At the revPBE level, Au1 Cl6 Cs2 Na1 [#139] shows a theoretical bandgap of 1.08 eV.